LC-ωPBE-D3(BJ)/SMD//B3LYP-D4 with no outer waters predicts that the aqueous conversion of [Cu(H3SiO4)(OH)(H2O)3] (square pyramidal, doublet, ligand bound by 1 O, protonated at O ×3) to [Cu(H2SiO4)(H2O)2] (square planar, doublet, ligand bound by 2 O, protonated at O ×2) (balanced by liquid water; ligand, in any protonation state: silicate) (remark: not checked against measurements) has a standard Gibbs free energy change at 25 °C of 0.0 kJ/mol. binary-encounter-Bethe (BEB) theory on Hartree-Fock orbitals with an ωB97M-V threshold gives gaseous NMe3 (name: trimethylamine) (remark: not checked against measurements) an electron energy at the ionization cross section maximum of 76 eV. RPBE//rev-vdW-DF2 gives the reaction H2O* → OH* + H* on Si-terminated Mo3Si(110) an E$_{a}$ from the adsorbed reactant of 0.97 eV and a transition-state level on the energy profile, with the gas-phase reactant as zero of 0.77 eV. RPBE on r2SCAN+rVV10 geometries predicts that one Ru atom on free-standing monolayer 1H-WSe2 with one W vacancy (remark: not checked against measurements; the saddle is unconfirmed; leaving the opening costs more) has an energy barrier for passing through the monolayer from its lowest-energy site of 5.40 eV. r2SCAN meta-GGA predicts that an O atom (bonded to 2 Ga and 1 Zn; 3.35 Å from the defect) at interstitial H (charge +1; as a hydroxyl; nearest metals Ga at 2.4 Å, Zn at 2.5 Å, Zn at 2.6 Å, Ga at 2.8 Å and Zn at 3.1 Å) in amorphous oxide of Ga and Zn in the atomic ratio 1:2 (remark: not checked against measurements; a learned potential made the glass; without the cell's charged background, about 0.2 eV higher per unit of positive charge; with the core hole its sign may differ) has an O 1s BE shift (initial state only) vs. mean O BE of the defect-free film of 0.19 eV and a defect-induced initial-state shift in the O 1s binding energy of the same atom of 0.24 eV. scalar-relativistic PBE0 predicts that a pair of neutral Ar and In atoms in vacuum (lowest electronic state found, head-on collision, by centre-of-mass energy) (remark: not checked against measurements) has a minimum internuclear distance at a collision energy of 1 eV of 2.400 Å, a minimum internuclear distance at a collision energy of 3 eV of 2.073 Å, a minimum internuclear distance at a collision energy of 10 eV of 1.724 Å, a minimum internuclear distance at a collision energy of 30 eV of 1.419 Å, a minimum internuclear distance at a collision energy of 100 eV of 1.090 Å and a minimum internuclear distance at a collision energy of 300 eV of 0.824 Å. optB88-vdW//rev-vdW-DF2 gives SiH on the (211) surface of rhodium precovered with 20.6 silicon atoms per nm² (1.07 nm² cell) (remark: the same calculation in rev-vdW-DF2 missed its lab check on clean surfaces; the surface itself rearranges; the layer rearranges into a lower form than its reference; the layer has a lower arrangement that the search missed) a formation energy relative to SiH$_{4}$(g) and H$_{2}$(g) of -0.35 eV and an adsorption energy difference from the bare surface (positive if weaker) of 2.13 eV. r2SCAN-D4//ωB97X-D3(BJ) predicts that the gas-phase dissociative ionization e⁻ + Ru(acac)2(CO)2 → Ru(acac)(CO)2⁺ + acac + 2 e⁻ (acac: acetylacetonato) (remark: not checked against measurements) has a thermochemical threshold E$_{th}$(0 K) of 10.80 eV. transition-state theory on rev-vdW-DF2//r2SCAN+rVV10 gives the reaction O-Mg(C5H5)* + H2O → O-Mg(OH)* + CpH (co-reactant's ligand exchange; following O-H* + MgCp2 → O-Mg(C5H5)* + CpH; the grafted Mg is bonded to one O and one OH of the surface) on hydroxylated α-cristobalite SiO$_{2}$(101) with 4.9 single silanols per nm² (1.63 nm² cell) (remark: r2SCAN+rVV10 missed its lab check on barriers; the products lie above the transition state) a log10 of the rate constant in s⁻¹ from the adsorbed state at 100 °C of 7.2, a log10 of the rate constant in s⁻¹ from the adsorbed state at 200 °C of 8.4, a log10 of the rate constant in s⁻¹ from the adsorbed state at 300 °C of 9.2 and a log10 of the rate constant in s⁻¹ from the adsorbed state at 400 °C of 9.7. r2SCAN+rVV10 predicts that a free-standing (010) film of 6 cation layers cut from monoclinic (P21/c) HfO2 (with 2 H2O taken up on each face per 26 Å² cell) (remark: not checked against measurements) has a layer-averaged cation Bader charge (cation layer 1 from the surface, mean of top and bottom) of 2.67 e, a layer-averaged cation Bader charge (cation layer 2 from the surface, mean of top and bottom) of 2.65 e and a layer-averaged cation Bader charge (cation layer 3 from the surface, mean of top and bottom) of 2.65 e. r2SCAN meta-GGA gives a Ga atom (bonded to 4 O; 2.85 Å from the defect) at an O vacancy holding one H (charge +1; as H on metal; the missing O was bonded to 2 In and 1 Zn; nearest metals In at 2.1 Å, In at 2.1 Å, Zn at 2.3 Å, Ga at 2.9 Å and Zn at 3.1 Å) in amorphous InGaZnO4 (remark: not checked against measurements; a learned potential made the glass; the structure isn't a minimum in HSE06; without the cell's charged background, about 0.2 eV higher per unit of positive charge; with the core hole its sign may differ) a Ga 1s BE shift (initial state only) vs. mean Ga BE of the defect-free film of 0.25 eV and a defect-induced initial-state shift in the Ga 1s binding energy of the same atom of 0.32 eV. one-shot HSE06 on r2SCAN+rVV10 orbitals and geometries predicts that a free-standing ZrO$_{2}$ slab (parent phase: polar orthorhombic Pca21, orientation: (100), cation layers: 6) (polar axis c, with 1 H2O taken up on each face per 26 Å² cell) (remark: not checked against measurements; sensitive to the arrangement of H; the k-mesh can miss a band edge) has an average ionization potential of the two surfaces of 7.92 eV, an electron affinity χ (two-surface average) of 2.22 eV and a calculated bandgap (counting any surface states) of 5.69 eV. r2SCAN meta-GGA gives S at the Σ3 (112)[1-10] symmetric tilt grain boundary in fcc Cu (substituting for Cu 3.0 Å from the boundary plane, one solute atom per 0.63 nm²) (remark: this method missed its lab check) a segregation energy from substitutional solution in bulk copper (negative when the solute is bound) of -0.27 eV. scalar-relativistic LDA predicts that a pair of neutral C and Fe atoms in vacuum (lowest electronic state found, head-on collision, by centre-of-mass energy) (remark: not checked against measurements) has a minimum internuclear distance at a collision energy of 1000 eV of 0.3342 Å and a minimum internuclear distance at a collision energy of 3000 eV of 0.2073 Å. r2SCAN meta-GGA gives an O atom (bonded to 3 In and 1 Zn; 3.57 Å from the defect) at interstitial H (charge +1; as a hydroxyl; nearest metals Ga at 2.6 Å, In at 2.6 Å, Ga at 2.7 Å, In at 2.8 Å and In at 3.0 Å) in amorphous In-Ga-Zn oxide (In:Ga:Zn = 2:3:1) (remark: not checked against measurements; a learned potential made the glass; without the cell's charged background, about 0.2 eV higher per unit of positive charge; with the core hole its sign may differ) an O 1s BE shift (initial state only) vs. mean O BE of the defect-free film of 0.09 eV and a defect-induced initial-state shift in the O 1s binding energy of the same atom of 0.38 eV. rev-vdW-DF2 gives the IrF$_{6}$(a) + H(a) → IrF$_{5}$(a) + HF(a) step at the silicon-terminated (011) plane of IrSi (indexed with b < a < c) (remark: this method puts whole depositions too far uphill) a reaction energy E$_{rxn}$, non-interacting separate adsorbates of -1.00 eV. LAK on r2SCAN geometries gives an O atom (neighbours Zn at 1.92 Å (which has 3 O), Zn at 1.94 Å (4 O), Zn at 2.00 Å (4 O), Zn at 2.15 Å (5 O); 3.61 Å from the defect) at an O vacancy (charge +1; the missing O was bonded to 5 Zn; nearest metals Zn at 2.2 Å, Zn at 2.2 Å, Zn at 2.3 Å, Zn at 2.4 Å and Zn at 2.7 Å) in amorphous oxide of Ga and Zn in the atomic ratio 1:5 (remark: a learned potential made the glass; it may ionize in a larger cell; this form is never the stable one in HSE06) a local s spin magnetization inside the PAW sphere of 0.004 electrons and a p-orbital spin population in the atom's PAW sphere of 0.048 electrons. r2SCAN meta-GGA gives an O atom (bonded to 1 In, 1 Ga and 1 Zn at 1.83 to 2.11 Å) in amorphous 1:1:2 indium-gallium-zinc oxide (defect-free, quenched sample 3) (remark: such values missed their lab check; a learned potential made the glass) a ¹⁷O quadrupole coupling constant (C_Q) of -2.36 MHz and an asymmetry parameter η of the electric field gradient tensor of 0.77. a collision-limit estimate on ωB97M-V//PBE0-D3(BJ) with Lindemann falloff predicts that the gas-phase reaction Si(CH3)3(N(C(CH3)(NCH(CH3)2))(CH(CH3)2)) → Si(CH3)3(N(C(CH3)(N))(CH(CH3)2)) + CH3CHCH3 (remark: not checked against measurements) has a lg(k$_{upper}$ / s⁻¹) at 300 °C, 100 Pa of N$_{2}$ of -7.7. r2SCAN ΔSCF on r2SCAN+rVV10 geometries predicts that a C atom (in C10H9Ru; bonded to 2 C and Ru, and to Ru of the surface) of reacted RuCp2 (split into C10H9Ru (on Ru) and H (on Ru)) on clean (0001) surface of ruthenium (coverage 0.99 per nm²) (remark: not checked against measurements; other products may be lower) has an E$_{B}$(C 1s) + Φ(adsorbate-free surface) − E$_{B}$(C 1s, C bonded to H, 2 C and Ru in RuCp2 gas) of -0.84 eV, an initial-state part of the C 1s shift (relative to C bonded to H, 2 C and Ru in gaseous RuCp2, after adding the adsorbate-free surface's work function) of 1.85 eV and a final-state (screening) part of the C 1s shift (relative to C bonded to H, 2 C and Ru in gaseous RuCp2, after adding the adsorbate-free surface's work function) of -2.69 eV. PBE0-D3(BJ)/SMD//B3LYP-D4 with 12 explicit outer waters predicts that the aqueous-phase deprotonation step [Hf(C$_{2}$O$_{4}$)(OH)$_{2}$(H$_{2}$O)$_{3}$] → [Hf(C$_{2}$O$_{4}$)(OH)$_{3}$(H$_{2}$O)]⁻ + H$_{2}$O + H⁺ (ligand, in any protonation state: oxalate) (remark: the same calculation in ωB97M-V/SMD missed its lab check; the method's mean absolute error on like measurements is 2.2 log units) has a dissociation constant (pKa, 25 °C) of 5.2. rev-vdW-DF2//r2SCAN+rVV10 gives the reaction [C4H10O3Si]H* + Ru(EtCp)2 → [C4H10O3Si]Ru(EtCp)* + EtCpH (Ru(EtCp)2 = bis(ethylcyclopentadienyl)ruthenium) at a full inhibitor layer of butyltrihydroxysilane (bound by Si(nBu)(OH)3 → SiC4H11O3* + ½ H2; 5.6 per nm²), less one molecule per cell, on bare TiN(100) surface (1.78 nm² cell) (remark: not checked against measurements; from a constrained structure, not a true saddle) a TS energy relative to separated reactants of 5.74 eV and an E$_{TS}$ − E$_{IS}$, with the adsorbed state as initial state (IS) of 6.33 eV. harmonic transition-state theory on RPBE//rev-vdW-DF2 predicts that the reaction CHCHC* → CCHC* + H* on Ir(211) has a log10 of the forward rate constant in s⁻¹ at 200 °C of 0.3, a log10 of the forward rate constant in s⁻¹ at 300 °C of 2.6, a log10 of the forward rate constant in s⁻¹ at 400 °C of 4.2 and a common logarithm of the rate constant of the back reaction in s⁻¹ per site, at 300 °C and unit coverages of 5.1. r2SCAN+rVV10 gives the reaction O-H* + Zr(NMe2)4 → O-Zr(NMe2)3* + HNMe2 (Zr(NMe2)4 = tetrakis(dimethylamido)zirconium) on amorphous Al2O3 with 7.2 OH per nm² (1.11 nm² cell) (remark: not checked against measurements; one patch of a glass that a learned potential made; the slab has a lower form) a reaction energy from the separated reactants to the adsorbed products of -2.97 eV, a ΔE$_{r}$ for non-interacting reactants going to non-interacting products of -2.60 eV and a desorption energy of the gaseous by-product of 0.37 eV. HSE06 hybrid DFT predicts that V$_{\mathrm{N}}$ in AlN (charge +2, spin 1/2, about C3v symmetry, nucleus: Al with 3 N at 1.83 to 1.84 Å, with the most spin, mean of 3 alike) (remark: the isotropic part lacks core polarization) has a ²⁷Al Fermi contact coupling A$_{iso}$ of 44.9 MHz and a ²⁷Al dipolar hyperfine coupling b (A$_{∥}$ = a$_{iso}$ + 2b) of 11.6 MHz. HSE06 hybrid DFT predicts that interstitial H near the Si$_{4}$O$_{5}$N$_{2}$/Si(001) interface (0.5 Å into the Si from interface 2, bonded to 1 N at charge +1, bonded to 1 Si at charge -1) (remark: one site in one model) has a net spin polarization N↑ − N↓ in charge state -1 of 0.00 μ_B, a shortest bond distance from the H atom, to a neighbouring Si, charge state -1 of 1.62 Å and a net atomic charge on the H atom from IAO population analysis, charge state -1 of -0.25 e. LAK on r2SCAN geometries gives an O atom (bonded to 1 In and 3 Zn at 2.01 to 2.11 Å) in amorphous 3:1:2 indium-gallium-zinc oxide (defect-free, quenched sample 6) (remark: such values missed their lab check; a learned potential made the glass) a ¹⁷O quadrupole coupling constant (C_Q) of -1.88 MHz. RPBE on rev-vdW-DF2 geometries gives one Li atom on suspended single-layer 1H-TaS$_{2}$ containing one Ta vacancy (remark: the same calculation in r2SCAN+rVV10 missed its lab check) an E$_{b}$ at the lowest-energy site, relative to the free atom (positive = bound) of 3.96 eV, a transition-state energy for penetration relative to the free atom of -3.26 eV, an energy of the lowest-energy site referenced to the adatom on the pristine sheet of -0.69 eV and an energy relative to an adatom on the pristine sheet at the transition state for passing through of 0.00 eV. transition-state theory on HSE06-D3(BJ)//r2SCAN+rVV10 predicts that the reaction SiH2Cl2(g) → SiHCl2* + H* (dissociative adsorption) at the two atoms of one dimer (bare Si and bare Si) on clean Si(001)-2×1 with a single Sb atom immediately beneath the site (2.36 nm² cell) (remark: r2SCAN+rVV10 missed its lab check on barriers; its electronic state is in doubt) has a log₁₀ of the rate of crossing the barrier from the gas, per free site, in s⁻¹, at p = 1 Torr and T = 400 °C of 2.9, a log₁₀ of the rate of crossing the barrier from the gas, per free site, in s⁻¹, at p = 1 Torr and T = 600 °C of 2.6, a log₁₀ of the rate of crossing the barrier from the gas, per free site, in s⁻¹, at p = 1 Torr and T = 800 °C of 2.4, a log₁₀ of the rate of crossing the barrier from the gas, per free site, in s⁻¹, at p = 1 Torr and T = 1000 °C of 2.3, a log10 of the rate constant in s⁻¹ from the adsorbed state at 400 °C of 10.2 and a log10 of the rate constant in s⁻¹ from the adsorbed state at 600 °C of 10.6. DD-RSH-CAM predicts that Mo$_{\mathrm{i}}$ in tausonite (TiSrO$_{3}$) (remark: a lower state may be missing; a further charge may be stable; this method missed its lab check) has a highest stable charge q of 6 e and a lowest thermodynamically stable charge state of 0.00 e. PBEsol ΔSCF on r2SCAN+rVV10 geometries predicts that a surface Al atom (bonded to 6 Ni and 4 Al, and to F of the adsorbate; 0.1 Å above the adsorbate-free surface's top heavy atom) beside reacted WF6 (split into F5W (on Al and Ni) and F (on Al)) on bare NiAl(110) surface (coverage 1.08 per nm²) (remark: its lab check passed, but had no case like this; other products may be lower) has a XPS chemical shift of Al 2p3/2 from the substrate component of 0.40 eV. HSE06 on r2SCAN geometries predicts that a Zn atom (bonded to 5 O; 3.10 Å from the defect) at an O vacancy (charge +2; the missing O was bonded to 1 In, 1 Ga and 1 Zn; nearest metals Zn at 2.4 Å, In at 2.5 Å, Ga at 2.8 Å, Zn at 3.1 Å and Zn at 3.3 Å) in amorphous 1:3:2 indium-gallium-zinc oxide (remark: such values missed their lab check; a learned potential made the glass) has a zinc-67 quadrupolar coupling C_Q of 24.0 MHz.